DFT results

formula  space group  case  method  remark  result
BaSn2F5I  Pmma  neutral vacant barium site, periodic cell with 36 atoms  AM05  doubtful: the moment doesn't fit the electron count, so bands are partly filled on this k-mesh  theoretical widest gap near the Fermi level 2.692 eV; theoretical gap between filled and empty levels 0.000 eV
Sn3Ge6Si  Cm  carbon at the germanium position (site 2 of 6), 1 out of 18  HSE06 hybrid DFT  -  density of states within about 0.4 eV of the Fermi level 0.027 states/eV per atom
BaIrSnGe  P4/nmm  (100) facet, 6.3 Å slab  DFT (PBEsol)  doubtful  density of states within about 0.2 eV of the Fermi level 0.535 states/eV per atom
HfAt4  P-1  neutral vacant astatine site (1-fold site), periodic cell with 30 atoms  r2SCAN+D3(BJ)  -  mean outward shift of the defect site's first shell of neighbours 0.746 Å; largest shift of a host atom 0.796 Å
Pb8S3SeTe4  R-3m  -  HSE06 hybrid DFT  -  theoretical widest gap near the Fermi level 0.966 eV; theoretical gap between filled and empty levels 0.966 eV
Sc2S3  C2/c  neutral vacant scandium site (site 2 of 2), periodic cell with 30 atoms  WC  doubtful: the moment doesn't fit the electron count, so bands are partly filled on this k-mesh  net spin moment of the cell 2.505 μB; largest spin moment on one atom 0.436 μB
Sc4PtAu2Zn  R-3m  Cu substituting for Pt, 1 in 4  DFT (PBEsol)  -  density of states within about 0.4 eV of the Fermi level 0.765 states/eV per atom
SnSi7C8  Pmm2  -  GFN1-xTB (tight binding)  -  bulk modulus 198 GPa
SrLa2Al2Ge4  Cm  -  r2SCAN meta-GGA  -  volume 23.5 Å³ per atom
Sn6PbGeSi4  C222  -  r2SCAN+rVV10  -  volume 28.9 Å³ per atom
HfMo2O8  -  neutral O vacancy (2-fold site) in a sheet, 33-atom cell  WC  -  ionization potential 6.38 eV
WMo2O8  -  sheet  r2SCAN meta-GGA  -  lattice constant a 5.696 Å; height between the outermost atoms 6.973 Å